{"formula": "NaCa₂BiO₅", "sg": "Immm", "xc": "GGA-PBEsol", "calculated minimum vertical band gap [eV]": 1.308}
{"formula": "Sr₃In₄O₉", "sg": "R32", "xc": "SevenNet-l3i5 (machine-learned potential)", "formation energy [eV/atom]": -1.99}